{"compound": "Sb4Se3Te3", "system": "Sn at the Sb position (SnSb) (site 1 of 4) in a sheet, 12.5% Sn substitution", "method": "HSE06", "remark": "doubtful", "work function [eV]": 5.20}
{"compound": "monoclinic InGa2S2Se", "space_group": "Cm, monoclinic", "method": "r²SCAN+D3(BJ)", "mean atomic volume [Å3/atom]": 24.7}